Computed values

When tetragonal Cu5Pt [P4/mmm, no. 123] is calculated with r²SCAN, the lattice constant a is 2.744 Å, the lattice constant c is 9.679 Å, the density is 11.69 g/cm³, the mean distance to the nearest neighbour is 2.501 Å and the mean distance from Pt to its 12 nearest neighbours is 2.661 Å.
We ran MS-B86bl on wurtzite-derived Zn2PN3 and found that its volume is 10.7 Å³ per atom.
We ran PBEsol on the (110) tetragonal AuK5I4 surface [I4/mmm, no. 139] (13.9 Å film) and found that its surface energy is 0.10 J/m².
We ran LDA on Nb_Mo (site 2 of 2) in rhombohedral MoTiC [R3m, no. 160] (1 in 8) and found that its density of states within about 0.4 eV of the Fermi level is 0.793 states/eV per atom.
We ran r2SCAN+SOC on the (11-20) trigonal Al4CuAg2Ir surface [P3m1, no. 156] (6.3 Å film) (remark: doubtful: it includes the strain energy of another functional's geometry) and found that its surface energy is 1.36 J/m².
When Nb6C5N [P-31m] is calculated with PBEsol, the density of states within about 0.4 eV of the Fermi level is 0.422 states/eV per atom.
We ran optPBE-vdW on Ga_Au (13-fold site) in tetragonal Au4Ni3 [I4/mmm, no. 139] (1 in 20) and found that its density of states within about 0.4 eV of the Fermi level is 1.125 states/eV per atom, its net spin moment of the cell is 3.617 μB and its largest spin moment on one atom is 0.410 μB.
We ran PBEsol on L12 NiFe3 [Pm-3m, no. 221] and found that its volume is 10.6 Å³ per atom.
We ran DD-r2SCANH on orthorhombic BiLi3O4 [Fmmm, no. 69] and found that its onset of strong absorption (10 per μm) is 3.500 eV, its reflectance at 589 nm is 13.17 %, its refractive index at 589 nm is 2.139, its extinction coefficient at 589 nm is 0.000, its refractive index at 193 nm is 1.880 and its extinction coefficient at 193 nm is 0.780.
We ran r²SCAN on neutral V_Sn (next to 3 Ge and 1 Sn) in triclinic Sn2Ge5 [P-1, no. 2] (28-atom cell) and found that its density of states within about 0.4 eV of the Fermi level is 0.212 states/eV per atom.
We ran HSE06 on neutral Au_Sc (next to 6 Au, 2 Pt and 6 Sc) in orthorhombic Au3PtSc4 [Pmmm, no. 47] (32-atom cell) and found that its density of states within about 0.4 eV of the Fermi level is 0.474 states/eV per atom.
We ran r²SCAN on neutral Mg_Cu in orthorhombic CuMgSb [Cmc21, no. 36] (24-atom cell) and found that its mean outward shift of the defect site's first shell of neighbours is 0.118 Å and its largest shift of a host atom is 0.182 Å.